First-principles data

According to r2SCAN meta-GGA, W3B2 (Immm) has a colour CIELAB (L*) of 80, a colour CIELAB (a*) of 1, a colour CIELAB (b*) of 5 and a colour CIELAB (C*) of 6.
At the r2SCAN meta-GGA level, Cu4Sn2S5 (R-3m) shows a mean Bader charge (Cu) of 0.59 e, a mean Bader charge (Sn) of 1.08 e and a mean Bader charge (S) of -0.91 e.
At the r2SCAN meta-GGA level, silver dithionate (AgSO3) (P21/c, no. 14) shows a nearest neighbours (S–O) of 1.46 Å and a nearest neighbours (Ag–O) of 2.40 Å.
At the r2SCAN meta-GGA level, MgZrBi (P4/nmm, no. 129) (remark: metallic, and in good metals electrons carry most of the heat) shows an electronic thermal conductivity by Wiedemann Franz at 300 K of 41 W/(m K), a bulk over shear modulus of 1.78, a longitudinal sound speed of 3.98 km/s, a transverse sound speed of 2.26 km/s, a mean sound speed of 2.51 km/s, a Debye temperature of 257 K and a minimum lattice thermal conductivity of 0.56 W/(m K).
At the r2SCAN meta-GGA level, SrCa2AlO (P4/mmm, no. 123) shows a hydrostatic bulk modulus of 49.7 GPa.
At the r2SCAN meta-GGA level, YCuAu (P-6m2, no. 187) shows a wavelength (dip in reflectance) of 460 nm and a reflectance (dip in reflectance) of 35 %.
At the r2SCAN+rVV10 level, NaAg2LaCl6 (R-3, no. 148) shows a hole mass (in the ab plane) of 8.4 m_e.
According to r2SCAN meta-GGA, HfTi2InN (P4/mmm, no. 123) has a resistivity times mean free path along worst axis of 35.2 ×10⁻¹⁶ Ω m².
According to r2SCAN+rVV10 shifted to the HSE06 gap, Ba2ZnCoO2Te2 (P3m1) has a refractive index at 589 nm (across c) of 2.47 and a refractive index at 589 nm (along c) of 2.21.
At the r2SCAN+rVV10 level, TeF4 (P212121) shows a mean Bader basin volume (Te) of 15.2 Å³ and a mean Bader basin volume (F) of 14.9 Å³.
According to r2SCAN meta-GGA, AgRuSbO6 (C2/c, no. 15) has a spin polarisation of current of 54 %.
At the r2SCAN meta-GGA level, V3RhN (Pm-3m, no. 221) shows a volume of 11.9 Å³ per atom.
According to r2SCAN meta-GGA, NbCrRuZn (F-43m, no. 216) has a plasma frequency of 0.85 eV, a rms Fermi velocity of 2.84 ×10⁵ m/s, a resistivity times mean free path of 220 ×10⁻¹⁶ Ω m² and a spin polarisation of current of 42 %.
According to r2SCAN+rVV10, CsAgBiBr5 (C2/c, no. 15) has a computed least direct gap of 2.47 eV and a computed band gap with spin-orbit coupling of 1.72 eV.
As measured, SnTaS2 (P63/mmc) has a density of 7.31 g/cm³ (density from cell, neutron powder diffraction). According to r2SCAN meta-GGA, SnTaS2 (P-6m2, no. 187) has a shear modulus of 33.1 GPa, a Young's modulus of 87.2 GPa, a Poisson ratio of 0.32, a density of 7.19 g/cm³, a hydrostatic bulk modulus of 79.8 GPa and a universal anisotropy index of 5.4.
At the r2SCAN+rVV10 level, Y8Ge3BiTe4 (R-3m, no. 166) shows a mean Bader charge (Y) of 1.73 e, a mean Bader charge (Ge) of -2.13 e, a mean Bader charge (Bi) of -1.73 e and a mean Bader charge (Te) of -1.42 e.